Formula; Case; Functional; Remark; ZPE-uncorrected reaction energy (electronic energies only) [eV]; ΔG_rxn (200 °C, each gas at 1 bar) [eV]; ΔG_rxn (300 °C, each gas at 1 bar) [eV]; ΔG_rxn (400 °C, each gas at 1 bar) [eV]
the reaction MoBr4(g) + 4 SiH(CH3)3(g) → Mo(s) + 4 SiBr(CH3)3(g) + 2 H2(g); -; RPBE//rev-vdW-DF2; this method missed its lab check, putting depositions too far uphill; -2.45; -2.76; -2.81; -2.87
reaction Ru(EtCp)(dmpd)(g) + 14 HCOOH(g) → Ru(s) + 28 CO(g) + 24 H2(g); dmpd: 2,4-dimethylpentadienyl; rev-vdW-DF2; this method missed its lab check, putting depositions too far uphill; 35.37; 4.66; -0.44; -5.58